Simulation summary

crystal; space group; method; CIELAB lightness L*; a* value; colour coordinate b*; C*ab
SrAu4ZnIn; No. 119; r2SCAN meta-GGA; 86; -3; 4; 5
YNiAl4; No. 63; r2SCAN meta-GGA; 80; 0.00; -1; 1
SrAg5Ga7; No. 44; r2SCAN meta-GGA; 87; 0.00; 1; 1
PtIrTe4; No. 10; r2SCAN+rVV10; 78; 0.00; -1; 1
Mg8Pd2Bi; C2/m; r2SCAN meta-GGA; 87; -1; 2; 3
YScZn2; No. 123; r2SCAN meta-GGA; 76; 1; -1; 1
Ti2GaSb3; No. 115; r2SCAN meta-GGA; 77; 1; -4; 4
Ca3Pt3Ga8; C2/m; r2SCAN meta-GGA; 82; -2; 4; 5
Mg2ZnIn; No. 123; r2SCAN meta-GGA; 93; -3; -2; 4
Cu4AuAl; No. 12; r2SCAN meta-GGA; 85; 9; 17; 20
CuAg2Zn8; C2/m; r2SCAN meta-GGA; 90; 0.00; 1; 1
Ni10GeB3; No. 225; r2SCAN meta-GGA; 79; 0.00; 8; 8
TiNb2Rh; No. 99; r2SCAN meta-GGA; 82; 2; 7; 8
Re3Pd; No. 194; r2SCAN meta-GGA; 82; -3; 0.00; 3
Ca2MgPd3Sn4; No. 115; r2SCAN meta-GGA; 80; 4; 28; 28
BaNi4Ga6; No. 187; r2SCAN meta-GGA; 81; 2; 13; 13
HfCuIn; P63mc; r2SCAN meta-GGA; 73; 3; -1; 3
Sc3ZnN; R-3c; r2SCAN meta-GGA; 73; 0.00; 0.00; 0.00
SrMg2Ir2B; No. 123; r2SCAN meta-GGA; 64; 9; -3; 10
LaRuZn; No. 189; r2SCAN meta-GGA; 84; 1; 4; 5
SrHf3N4; No. 194; r2SCAN meta-GGA; 83; 6; 70; 70
BaRhPdAs2; No. 119; r2SCAN meta-GGA; 64; 3; 4; 5
Hf2ZrSn; No. 123; r2SCAN meta-GGA; 75; 6; -2; 6
ScNiZnIn; No. 216; r2SCAN meta-GGA; 71; 5; -1; 5